DFT results

formula  space group  system  method  result
Ni₂Zn₃Ge  Fd3̄m, No. 227  -  r2SCAN+rVV10  elastic shear modulus 56 GPa; Young's modulus E 149 GPa
Ca₃Pb₂As₂Se₂  P3̄m1, No. 164  (0001)-oriented surface  r2SCAN+rVV10  E_vac − E_VBM 4.19 eV
TlIn₂AlS₄  C2/c, No. 15  -  HSE  volume per atom 27.9 Å^3/atom
Mg₂TaN₃  C2/m, No. 12  (101̄)-oriented surface  r²SCAN  non-dissociative H₂ adsorption energy with the r2SCAN functional -0.06 eV
V₆CN  P1̄, No. 2  -  GGA-PBEsol  incompressibility 237 GPa
Sc₂HfIr  Cmcm, No. 63  compare: mixture  RPBE  RPBE band gap 0.00 eV
MgBe₃₁C₁₆  I4̄3m, No. 217  -  r2SCAN+rVV10  calculated density 2.47 g/cm^3; formation energy with respect to competing phases 46 meV atom⁻¹; E_coh 5.35 eV atom⁻¹
CaSc₇Ta₂C₆Cl₆  C2/m, No. 12  -  r²SCAN  elastic shear modulus 62 GPa; Young's modulus E 151 GPa